Within r²SCAN+rVV10, MnN2Cl2 (C2/m) is found to have a volume of 21.4 Å³ per atom.
Rh3PdSb2 (Pmc2_1) was studied in r²SCAN, where its states at the Fermi level equals 0.29 per eV per atom.
BaPaNbO6 (P-31c) was studied in r²SCAN, where its quadrupole coupling size (O) equals 0.631 MHz and its highest NQR line (O) equals 0.172 MHz.
FeP2O7 (C2/m) was studied in r²SCAN+U, where its distance to the next valence band of its spin equals 0.03 eV.
SrLaMgZn (F-43m) was studied in r²SCAN, where its permittivity at 633 nm (ε1) equals -7.3 and its permittivity at 633 nm (ε2) equals 20.
LiPdO2 (P-1) was studied in r²SCAN, where its electron density of states mass equals 4.2 m_e, its effective density of conduction states at 300 K equals 2.1e+20 per cm³, its distance to the next conduction band equals 0.63 eV, its hole mass equals 1.6 m_e, its hole density of states mass equals 2.2 m_e and its effective density of valence states at 300 K equals 8.3e+19 per cm³.
CsCrOsO6 (P312) was studied in r²SCAN, where its Curie Weiss temperature equals -308 K.
EuCO2Cl (C2/m) was studied in r²SCAN, where its magnetisation equals 1.05 T.
KCeAuSe3 (Cmcm) was studied in r²SCAN+rVV10, where its electron density of states mass equals 33 m_e, its effective density of conduction states at 300 K equals 4.8e+21 per cm³, its distance to the next conduction band equals 0.00 eV, its hole mass equals 1.3 m_e, its hole density of states mass equals 3.0 m_e and its effective density of valence states at 300 K equals 1.3e+20 per cm³.
Within r²SCAN, K2CdNp3O12 (C2/m) is found to have a volume of 18.6 Å³ per atom.
Within r²SCAN, Y2NiGa3 (Pmm2) is found to have a permittivity at 633 nm (ε1) of -7.1 and a permittivity at 633 nm (ε2) of 15.
Within r²SCAN, CaZnGeO4 (Cmcm) is found to have a bulk modulus of 120 GPa.
KLiTmF5 (P2_1/c) was studied in r²SCAN shifted to the HSE06 gap (remark: 4f levels left out), where its onset of direct absorption at 1 per μm equals 9.64 eV, its calculated onset above band gap equals 0.07 eV, its onset of direct absorption at 10 per μm equals 10.58 eV, its direct absorption at 589 nm equals 0.00 per μm and its efficiency of an ideal solar cell 0.5 μm thick by direct absorption equals 0.0 %.
LiIrB (Fddd) was studied in r²SCAN, where its interband ε2 (3 eV) equals 16 and its interband ε2 (5 eV) equals 7.3.
Ca2SnSb4 (P-4m2) was studied in r²SCAN+rVV10, where its states at the Fermi level per eV per atom of its element (Ca 3d) equals 0.27, its states at the Fermi level per eV per atom of its element (Sn 5s) equals 0.20, its states at the Fermi level per eV per atom of its element (Sn 5p) equals 0.048, its states at the Fermi level per eV per atom of its element (Sb 5s) equals 0.013 and its states at the Fermi level per eV per atom of its element (Sb 5p) equals 0.31.
Ruddlesden-Popper dibarium stannate (I4/mmm) was studied in r²SCAN+SOC, where its valence spin splitting equals 0.00 meV, its valence spin splitting coefficient α equals 0.00 eV Å, its conduction spin splitting equals 0.00 meV and its conduction spin splitting coefficient α equals 0.00 eV Å.
Pd8Au2Al (C2/m) was studied in r²SCAN, where its interband ε2 (3 eV) equals 11 and its interband ε2 (5 eV) equals 5.1.
Within r²SCAN+U, BaNiPdO4 (Imma) is found to have a quadrupole coupling size (Ni) of 28.2 MHz and a highest NQR line (Ni) of 14.1 MHz.
Na5UO5 (C2/m) was studied in r²SCAN+U, where its mean Bader basin volume (Na) equals 8.9 Å³, its mean Bader basin volume (U) equals 15.8 Å³ and its mean Bader basin volume (O) equals 18.5 Å³.
Within r²SCAN, silicon dioxide (P1) is found to have a mean Bader charge (Si) of 3.37 e and a mean Bader charge (O) of -1.68 e.
Within r²SCAN+rVV10, ZrTa2Te6 (C2/m) is found to have an elastic constant (C11) of 40.0 GPa, an elastic constant (C12) of 18.3 GPa, an elastic constant (C13) of 16.8 GPa, an elastic constant (C22) of 93.9 GPa, an elastic constant (C23) of 13.9 GPa and an elastic constant (C33) of 83.3 GPa.
Fe4O5F3 (P1) was studied in r²SCAN+U, where its effective density of valence states at 300 K equals 4.7e+20 per cm³, its distance to the next valence band of its spin equals 0.24 eV and its distance to the valence top of the other spin equals 0.13 eV.
Within r²SCAN+U+rVV10, Rb2TlMn2Cl7 (I4/mmm) is found to have a net moment of 0.00 μB per atom.
Within r²SCAN, TiMo3As4 (Pm) is found to have a bulk modulus of 159 GPa.